According to r²SCAN, Be₂Se₃Zn (space group Imm2, No. 44) has a density of 4.69 g/cc, an energy relative to competing phases of 14 meV atom⁻¹ and an atomisation energy per atom of 3.67 eV/atom.
According to r²SCAN, Bi₆Mo₂O₁₈Te (space group P1, No. 1) has a formation enthalpy of -1.57 eV/atom.
At the r²SCAN level, AlK₆O₃ (space group C2/m, No. 12) shows a density of 1.24 g/cc, an energy relative to competing phases of 66 meV atom⁻¹, an atomisation energy per atom of 3.18 eV/atom and a D(EF) of 0.29 per eV per atom.
According to r2SCAN+rVV10, GaI (space group Cmcm, No. 63) has a calculated bandgap of 1.81 eV.
At the r²SCAN level, Ca₂Y (space group P3̄m1, No. 164) shows an atomic volume of 39.3 Å3/atom.
At the r2SCAN+U level, Na6SrCaFe4(PO4)6 (space group R-3) shows a max. atomic moment of 3.47 μB, a magnetic polarization J of 0.00 T and a magnetic energy difference ΔE = E_other − EFM (lowest-energy other order) of -4 meV per magnetic atom.
At the r²SCAN level, BeP₂Si (space group C222, No. 21) shows a formation enthalpy of -0.45 eV/atom.
At the r²SCAN level, Cu₆Te₈TiW (space group F4̄3m, No. 216) shows a B0 of 34 GPa.
At the r²SCAN level, the (01-17) surface of CoGa4N5 (space group P3m1) shows an E_surf of 1.98 J/m2.
According to r²SCAN, FeNi₂Pt(111) (space group P4₂/mmc, No. 131) has a vacuum work function of 4.64 eV.
At the PBEsol, Reuss's bound at 300 K level, As₄Ca₄FNa₅O₁₆ (space group I4̄, No. 82) shows a Reuss-averaged bulk modulus at 300 K (PBEsol) of 61.1 GPa.
At the HSE06 level, Be₂O₅Te (space group C2/c, No. 15) shows a calculated minimum direct band gap of 4.65 eV and a calculated Eg (with SOC) of 4.55 eV.